| crystal | symmetry | system | functional | remark | result | lab value |
|---|---|---|---|---|---|---|
| ordered ScPt₂Si₀.₅Ge₀.₅ | Amm2 | - | DFT-r2SCAN | - | crystal density 12.41 g/cm^3; mean nearest-neighbor separation 2.548 Å; unit-cell parameter a 7.052 Å; lattice parameter b 3.689 Å; unit-cell edge length c 9.987 Å; average nearest-neighbor distance around Si (CN = 9) 2.603 Å | - |
| Ca₅Mg | P6̄m2 | (112̄0) facet, slab thickness = 5.7 Å | DFT-HSE06 | - | electron work function 2.84 eV | - |
| ordered Hf₀.₈Zr₀.₂S₀.₄Se₁.₆ | P3m1 | Va_Se× center (site 6 of 8), 45-atom supercell | r2SCAN+D3(BJ) | doubtful | computed widest DOS gap near the Fermi level EF 0.376 eV | - |
| AgRh5Se8 | I-4m2 | - | r2SCAN+SOC | - | average DOS within approximately ±0.4 eV of the Fermi level 0.520 states/eV per atom | - |
| InZnZr₂ | P4/mmm | Inᵢ× center, 32-atom supercell | DFT-HSE06 | doubtful: a label or description may not fit the structure that was computed | average DOS within approximately ±0.4 eV of the Fermi level 0.596 states/eV per atom | - |
| AlCoCu₂ | R3m | (112̄0) facet, slab thickness = 7.8 Å | DFT-r2SCAN | - | computed band gap 0.00 eV | - |
| strontium hafnium oxide (SrHfO₃) | Pnma | Mg_Hf center, 1-in-8 replacement | r2SCAN+rVV10 | - | substitution energy 8.38 eV | - |
| AgBr₂I | C2/m | (100) facet, slab thickness = 14.7 Å | PBEsol+D3(BJ) | - | E_vac − E_CBM 5.36 eV | - |
| Cd₃Hg₄STe₆ | Cm | - | DFT-r2SCAN | doubtful: the gap is so narrow that the bands may be crossed or inverted | computed band gap 0.13 eV | - |
| HfSnS2Te2 | P3m1 | neutral Te-on-S antisite (site 1 of 4), 36-atom cell, from the pure elements | PET-MAD-S 1.6 (machine-learned potential) | doubtful: it includes the strain energy of another functional's geometry | defect formation energy 1.05 eV | - |
| rutile-type calcium dichloride | - | - | PBE0 | - | computed widest DOS gap near the Fermi level EF 7.597 eV; computed energy of the lowest unoccupied state relative to the highest occupied state 7.597 eV | CaCl2 (Pnnm): band gap = 10.5 eV (single crystal, XPS and quantum yield) |
| Cr2Se2ClI | Pmm2 | S substituting for I, 1 in 4 | DFT (LDA) | - | computed energy of the lowest unoccupied state relative to the highest occupied state 0.000 eV | - |
| CuS₄SbSn | Imma | Sᵢ× center, 28-atom supercell, elemental reference states | DFT-PBEsol | - | defect formation energy 1.00 eV | - |
| AuPd | C2/m | Va_Pd× center, 36-atom supercell | DFT-r2SCAN | - | average outward movement of the atoms coordinating the defect site -0.035 Å; maximum atomic displacement in the host lattice 0.066 Å | - |
| La2In | Pnma | (001) surface, 9.8 Å film | DFT-PBEsol | - | surface energy per unit area 1.00 J/m^2 | - |
| tetragonal TlS | I4/mcm | (101) surface, 7.7 Å film | DFT-r2SCAN | - | surface energy per unit area 0.40 J/m^2 | - |
| ordered SnSe₁.₅Te₀.₅ | Pm | free-standing 2D crystal, layer count 1 | mBEEF | doubtful | ionization potential 5.93 eV | - |
| KMgBi | P4/nmm | neutral K vacancy, 24-atom cell | DFT-r2SCAN | doubtful | total magnetic moment per cell 0.332 μB; highest spin magnetic moment among all atomic sites 0.026 μB | - |
| AuKTe₂ | P4/mbm | (100) facet, slab thickness = 16.1 Å | SCAN+rVV10 | - | ionization potential 5.33 eV | - |
| GaMnPd₂ | I4/mmm | (100) facet, slab thickness = 7.9 Å | vdW-DF2 | - | computed band gap 0.00 eV | - |
| MnS₄Sn | P2/m | free-standing 2D crystal, 3 layers thick | DFT-HSE06 | - | highest spin magnetic moment among all atomic sites 3.578 μB | - |
| ordered In₀.₆Ga₀.₄Sb₀.₂As₀.₈ | Cm | - | BLYP+D3 | doubtful: it includes the strain energy of another functional's geometry | formation energy per atom -0.33 eV per atom | - |
| FeIr₂Rh | - | (100) slab, ~8 Å thick ({110} of the parent tetragonal lattice) | DFT-HSE06 | - | computed band gap 0.00 eV | - |
| Ag₂SnTe₃ | Cc | Se_Te center (site 3 of 3), 1-in-18 replacement | vdW-DF3-opt2 | doubtful: it includes the strain energy of another functional's geometry | substitution energy -0.20 eV | - |